## monoclinic HfO2 (space group P21/c), In on Hf's site next to Zr on Hf's site, charge 0, spin 1/2, about C1 symmetry, nucleus: Hf with 7 O at 2.07 to 2.18 Å, 2.07 Å from the atom with the most spin
r2SCAN on HSE06 geometries results
remark: the isotropic part lacks core polarization
isotropic component of the ¹⁷⁷Hf hyperfine tensor: -20.9 MHz
¹⁷⁷Hf dipolar HFC A<sub>dip</sub> (A∥ = A<sub>iso</sub> + 2A_dip): 0.69 MHz